DFT results

| Formula | Space group | System | Theory | Remark | Result |
|---|---|---|---|---|---|
| beta-aluminium titanate | - | uniaxial strain ∥ [001]: +1% | DFT-r2SCAN | - | maximum first-shell bond length around titanium 2.161 angstrom; ⟨ε_⊥⟩ -0.243 % |
| Hf3Ti2In | Cmmm, No. 65 | at 3 gigapascals | DFT-r2SCAN | - | maximum first-shell bond length around titanium 3.141 angstrom; volume strain ε_V -2.594 % |
| C54 titanium digermanide | - | biaxial ε_∥ = +1%, (100) plane | DFT-r2SCAN | - | maximum first-shell bond length around titanium 2.908 angstrom; out-of-plane strain normal to (100) -0.452 % |
| C54-titanium disilicide | - | biaxial ε_∥ = -0.8%, (100) plane | DFT-r2SCAN | - | maximum first-shell bond length around titanium 2.751 angstrom; out-of-plane strain normal to (100) 0.246 % |
| HfTi2SiO8 | Cmm2, No. 35 | at 3 gigapascals | DFT-HSE06 | - | maximum first-shell bond length around titanium 2.028 angstrom; volume strain ε_V -1.189 % |
| TiRh5 | Cmmm, No. 65 | uniaxial strain ∥ [001]: +1% | DFT-r2SCAN | - | maximum first-shell bond length around titanium 2.720 angstrom; ⟨ε_⊥⟩ -0.324 % |
| TiTa3Si2 | Fmm2, No. 42 | biaxial ε_∥ = +1.5%, (001) plane | DFT-r2SCAN | - | maximum first-shell bond length around titanium 3.341 angstrom; out-of-plane strain normal to (001) -0.885 % |
| Ti2Cr | Cmcm, No. 63 | at 4 gigapascals | DFT-r2SCAN | - | maximum first-shell bond length around titanium 3.045 angstrom; volume strain ε_V -2.714 % |
| ordered Zr0.5Ti0.5Te2 | C2/m, No. 12 | at 1 gigapascals | r2SCAN+D3(BJ) | - | maximum first-shell bond length around titanium 2.785 angstrom; volume strain ε_V -3.185 % |
| TiSi3C4 | Pmm2, No. 25 | - | DFT-r2SCAN | - | maximum first-shell bond length around titanium 2.036 angstrom |
| Ti2VSi3 | Amm2, No. 38 | at 4 gigapascals | DFT-r2SCAN | - | maximum first-shell bond length around titanium 2.878 angstrom; volume strain ε_V -2.438 % |
| KLaTi2O6 | C2/m, No. 12 | uniaxial strain ∥ [010]: +1% | DFT-r2SCAN | - | maximum first-shell bond length around titanium 1.973 angstrom; ⟨ε_⊥⟩ -0.225 % |
| Zr2TiPt3GeSi2 | Imm2, No. 44 | - | DFT-r2SCAN | - | maximum first-shell bond length around titanium 2.553 angstrom |
| HfTiTe4 | P2/m | at 4.5 GPa | r2SCAN+D3(BJ) | - | maximum first-shell bond length around titanium 2.759 angstrom; volume strain ε_V -10.38 % |
| Sc3Zr2TiCo6 | Cmmm, No. 65 | biaxial ε_∥ = +2.4%, (001) plane | DFT-r2SCAN | doubtful | maximum first-shell bond length around titanium 2.707 angstrom |
| ordered Hf0.5Ti0.5Se2 | P2/m, No. 10 | biaxial ε_∥ = +2%, (100) plane | r2SCAN+D3(BJ) | - | maximum first-shell bond length around titanium 2.589 angstrom; out-of-plane strain normal to (100) -1.061 % |